{"compound": "YbNiSb", "space_group": "F-43m", "method": "r²SCAN", "volumetric mass density [g cm⁻³]": 9.32, "cohesive energy (E_coh) [eV/atom]": 3.84}
{"compound": "Mn6GeSbO12", "space_group": "R3", "method": "r²SCAN", "volumetric mass density [g cm⁻³]": 5.52, "signed distance to the hull of all other phases (positive above) [meV atom⁻¹]": 58, "cohesive energy (E_coh) [eV/atom]": 4.89, "N(E_F) [per eV per atom]": 0.27}
{"compound": "Cs₂SiF₆", "space_group": "Fm-3m", "method": "r²SCAN", "volumetric mass density [g cm⁻³]": 3.86, "signed distance to the hull of all other phases (positive above) [meV atom⁻¹]": -89, "cohesive energy (E_coh) [eV/atom]": 4.69}
{"compound": "Au₂SrF₈", "space_group": "I4/m", "method": "r²SCAN", "volumetric mass density [g cm⁻³]": 5.65, "signed distance to the hull of all other phases (positive above) [meV atom⁻¹]": 44, "cohesive energy (E_coh) [eV/atom]": 3.47}